With r²SCAN+rVV10, we obtain for wurtzite-type GaN with calcium substituted on 8.33% and hafnium on 8.33% of the cation sites ((0001) film, 0% biaxial strain, one Ga$_{40}$Ca$_{4}$Hf$_{4}$N$_{48}$ SQS, single-domain) (remark: not checked against measurements) an e33 of 1.13 C/m2, an e31 of -0.47 C/m2, an e15 of -0.32 C/m2 and a substrate-clamped piezoelectric coefficient (e$_{31}$,f) of -0.88 C/m2. Calculations on the Cl$_{O}$–H$_{i}$ center in α-aluminium oxide (space group R-3c, No. 167) (charge +1, spin 1/2, about C1 symmetry, nucleus: Al with 5 O at 1.78 to 2.04 Å, 1 H at 1.83 Å and 1 Cl at 2.26 Å, 1.83 Å from the atom with the most spin) with DD-PBE0 on HSE06 geometries (remark: this charge is never the stable one) yield an aluminum-27 nuclear quadrupole coupling eQV_zz/h of -4.65 MHz and a ∫(ρ↑ − ρ↓) dV over the atom's Voronoi cell of 0.009 electrons. Calculations on Ti-doped wurtzite GaN with Ti on 18.8% of cation sites and charge-compensating vacancies on 6.25% of cation sites (zero external stress, single Ga$_{36}$Ti$_{9}$N$_{48}$ SQS cell, concerted ferroelectric switching via layered hexagonal geometry) with DFT-r2SCAN (remark: not checked against measurements) yield an activation barrier for ferroelectric switching of 285.9 meV per formula unit, an energy difference between the reversed and initial states at fixed dopant positions of 26.5 meV per formula unit and a P$_{sp}$ (half the switching charge along c) of 130.1 μC cm⁻². With rev-vdW-DF2//r²SCAN+rVV10, we obtain for the reaction [CHO2]* + HfCp(NMe2)3 → NMe2* + [CHO2]Hf(C5H5)(NMe2)2* (HfCp(NMe2)3 = (cyclopentadienyl)tris(dimethylamido)hafnium) at a full inhibitor layer of HCOOH (bound by HCOOH → CHO2* + ½ H2; 6.7 per nm²), less one molecule per cell, on bare Cu(111) (1.48 nm² cell) (remark: not checked against measurements; an unconfirmed saddle) an energy of the transition state with respect to the separated reactants of -0.29 eV and a barrier height measured from the adsorbed state of 0.51 eV. Calculations on S on Si's site in diamond cubic Si (space group Fd-3m) (charge +2, no free-carrier scattering, 1e20 defects/cm³) with HSE06 (partly with r²SCAN force constants) + T-matrix and Boltzmann transport (remark: the same calculation in r2SCAN missed its lab check on dopants that give free carriers; from a small supercell, whose images affect the defect strongly) yield a κ$_{L}$ (300 K, boundary MFP 20 nm) of 15.4 W/m-K, a κ$_{L}$ (300 K, boundary MFP 100 nm) of 34.4 W/m-K and a κ$_{L}$ (300 K, boundary MFP 1000 nm) of 66.7 W/m-K. With DFT-r2SCAN, we obtain for an O atom (bonded to 2 In and 1 Ga; 3.68 Å from the defect) at interstitial H (charge -1; as a hydroxyl; nearest metals In at 2.6 Å, In at 2.6 Å, In at 2.6 Å, In at 2.8 Å and In at 3.1 Å) in amorphous indium gallium oxide with an atomic In:Ga ratio of 3:1 (remark: such values missed their lab check; a learned potential made the glass; it may ionize in a larger cell; metals trap two of the electrons, and in HSE06 such forms are almost never as stable as charge +1; includes a lasting rearrangement of the glass) a C_Q (e²qQ/h) of ¹⁷O of 4.76 MHz and a quadrupole asymmetry parameter η of 0.11. Calculations on an S atom (bonded to 2 O, and to 2 Rh of the surface) of intact adsorbed SO2 on bare Rh(111) (coverage 1.01 per nm²) with r²SCAN ΔSCF on r²SCAN+rVV10 geometries yield a BE(S 2p3/2) relative to the Fermi edge with single-line experimental calibration of 164.99 eV. With LAK on r²SCAN geometries, we obtain for an In atom (bonded to 5 O at 2.07 to 2.23 Å) (the higher in coupling of 2 such) in amorphous In-Ga-Zn-O (In:Ga:Zn = 3:1:2) (no defects, quench #2) (remark: such values missed their lab check, which had only other elements; a learned potential made the glass) a ¹¹⁵In nuclear quadrupole coupling constant (C_Q) of 326 MHz. With r²SCAN+rVV10, we obtain for bis(ethylcyclopentadienyl)ruthenium adsorbed on a full inhibitor layer of benzotriazole (bound by benzotriazole → C6H5N3*; 1.9 per nm²) on bare Ru(0001) (1.57 nm² cell) (remark: not checked against measurements) an adsorption energy of the intact molecule, negative when bound of -1.15 eV. With PBEsol + Boltzmann transport with a constant mean free path, we obtain for Nb$_{3}$Si (space group I-4, No. 82) (r2SCAN lattice parameters and atomic positions) (remark: the same calculation in r2SCAN missed its lab check) an apparent carrier concentration from the magnitude of the mean Hall coefficient at 295 K of 2.62 ×10²² cm⁻³ and a 295 K Hall mobility per nm of MFP of 0.743 cm²/Vs. With BEEF-vdW on rev-vdW-DF2 geometries, we obtain for an ordered monolayer of the carboxylic acid C9H18O2 (R-COOH → RCOO* + H*, R = octyl, H* on a surface anion) on unmodified HfO$_{2}$(-111) in the monoclinic phase (coverage 4.58 molecules nm⁻², 2 per surface cell) (remark: not checked against measurements) an energy change per molecule on reaction of the gas with the uncoated surface (negative if energy is released) of -2.01 eV. With harmonic transition-state theory on optB88-vdW//rev-vdW-DF2, we obtain for the reaction acac* + CH3OH* → Hacac* + CH3O* on Mo(321) (Hacac: acetylacetone (enol), acac: acetylacetonate) (remark: the same calculation in rev-vdW-DF2 missed its lab check on barriers) a log10 of the site-normalized forward rate constant in s⁻¹ at unit coverages, 200 °C of 9.2, a log10 of the site-normalized forward rate constant in s⁻¹ at unit coverages, 300 °C of 9.8, a log10 of the site-normalized forward rate constant in s⁻¹ at unit coverages, 400 °C of 10.2 and a log10 of the reverse reaction rate per site in s⁻¹ at unit coverages and 300 °C of 4.9. Calculations on Cr$_{Al}$ in 2H-aluminum nitride (1 × 10^20 defects per cm^3, each with charge +1 and 2 unpaired electrons, no scattering by free carriers, mean over crystal directions) with PBEsol (partly with r²SCAN force constants) + T-matrix and Boltzmann transport (remark: the same calculation in r2SCAN missed its lab check on dopants that give free carriers; the defect's scattering is probably a little low; leaves out scattering by the defect's spin or reorientation) yield a phonon thermal conductivity at 200 K of 301 W/m-K, a phonon thermal conductivity at 400 K of 140 W/m-K and a phonon thermal conductivity at 600 K of 93.1 W/m-K. With r²SCAN + spin-orbit coupling + Boltzmann transport with a constant mean free path, we obtain for Pd$_{8}$In$_{2}$Se (space group P4/mmm, No. 123) (r2SCAN lattice parameters and atomic positions) (remark: the same calculation in r2SCAN missed its lab check) an apparent carrier concentration from the magnitude of the mean Hall coefficient at 295 K of 1.21 ×10²² cm⁻³ and a 295 K Hall mobility per nm of MFP of 1.77 cm²/Vs. Calculations on Pd$_{Si}$ in MoSi$_{2}$ (molybdenum disilicide) (space group I4/mmm, No. 139) with LAK + defect scattering theory (remark: not checked against measurements; only the initial slope, as a whole at.% may add far less; may not be converged with the cell's size) yield an isotropic average of the dilute-limit defect resistivity per at.% of 284 μΩ cm per at.%. Calculations on the reaction PF* → F* + P* on Si-terminated MnP-type RhSi(011) (axes b < a < c) with r²SCAN+rVV10//rev-vdW-DF2 (remark: not checked against measurements) yield a Δ$_{r}$E for separately adsorbed species of -1.43 eV.